DFT results

Calculations on a (102) slab of tetragonal CsN3 with r²SCAN+rVV10 yield a surface energy of 0.25 J m⁻².
Calculations on the (110) surface of Nb12WO33 (C2) with r2SCAN yield a surface energy of 0.85 J m⁻².
With r²SCAN+rVV10, we obtain for a (011) slab of GeTe (Pnma) a surface energy of 0.33 J m⁻².
Calculations on a (20-3) slab of CdTl3Br2Cl3 (C2/m) with r²SCAN+rVV10 yield a surface energy of 0.25 J m⁻².
Calculations on the (001) surface of Bi5Nb3O16 (P2) (another cut) with r2SCAN yield a surface energy of 1.38 J m⁻².
With r2SCAN, we obtain for a (001) slab of SnSc2MgN4 (I4/mmm) (remark: may be polar) a surface energy of 1.23 J m⁻².
With r2SCAN, we obtain for a (10-10) slab of Ir2RaP2 (P3_221) (remark: may be polar) a surface energy of 0.90 J m⁻².
Calculations on the (001) surface of Tl2Mg12Cd4InAlSe18 (Pm) with r2SCAN yield a surface energy of 0.23 J m⁻².